DFT results

| crystal | symmetry | method | bulk modulus [GPa] |
|---|---|---|---|
| rhombohedral Fe$_{6}$CoAl | #160 | r2SCAN | 173 |
| orthorhombic SrPdIn$_{4}$ | #63 | r2SCAN+rVV10 | 60 |
| monoclinic Cr$_{3}$Ir$_{7}$ | #11 | r2SCAN | 257 |
| orthorhombic Ti$_{2}$PtN | #63 | PBEsol | 235 |
| SrLu7Nb8C16 | P-1 | r2SCAN | 205 |
| cubic Pb$_{31}$SnSe$_{32}$ | #221 | r2SCAN+rVV10 | 54 |
| rhombohedral Ni$_{2}$GaGe$_{3}$ | #160 | r2SCAN | 122 |
| orthorhombic Fe$_{3}$Ga$_{2}$Ge$_{4}$ | #63 | r2SCAN | 109 |